DFT results

When a C atom (in C8H13HfO; bonded to 3 H and Hf) of the adsorbed product of the step O-H* + Hf(MeCp)2Me(OMe) → O-Hf(MeCp)Me(OMe)* + MeCpH on α-cristobalite SiO2(101) slab with single (Q3) silanols at a coverage of 4.9 nm⁻² (areal coverage of 0.61 per square nanometer) is calculated with HSE06 ΔSCF on r2SCAN+rVV10 geometries (remark: its lab check passed, but had no case like this; the product may have lower forms), the C 1s binding energy (referenced to the vacuum level of the adsorbate-free surface, calibrated to one measured line) is 288.67 eV.